We ran DFT-r2SCAN on an O atom (bonded to 3 Ga; 2.82 Å from the defect) at an O vacancy (charge 0; the missing O was bonded to 3 Ga; nearest metals Ga at 1.5 Å, Ga at 1.7 Å, Ga at 2.0 Å, Ga at 2.8 Å and Ga at 3.1 Å) in Ga2O3 in the amorphous phase (remark: not checked against measurements; a learned potential made the glass; with the core hole its sign may differ) and found that its initial-state oxygen 1s core-electron binding energy minus its mean value in the film without defects is -0.46 eV and its initial-state oxygen 1s core-electron binding energy minus that of the same atom without the defect is 0.07 eV.